compound  space group  system  method  result
cubic CaF$_{2}$  Fm-3m  defect pair of O at the F position and O at the F position, charge 0, atom: Ca with 2 O at 2.25 to 2.26 Å and 6 F at 2.30 to 2.38 Å, 2.3 Å from the defect  r²SCAN  net Bader charge on Ca in the ground state 1.65 e; Δq$_{Bader}$(Ca) relative to the pristine bulk -0.04 e
cubic Nb  Im-3m  Ca_Nb at the (112) CTB, laterally displaced from the ideal structure  r²SCAN  Bader charge of Ca at the site nearest the fault plane 1.08 e; d$_{min}$(Ca–X) at the site nearest the fault plane, X = any neighboring atom 2.94 angstrom; Bader charge of Ca far from the fault 1.08 e; shortest interatomic distance to Ca at a site far from the fault 2.989 angstrom; relaxation volume far from the fault 9.4 Å^3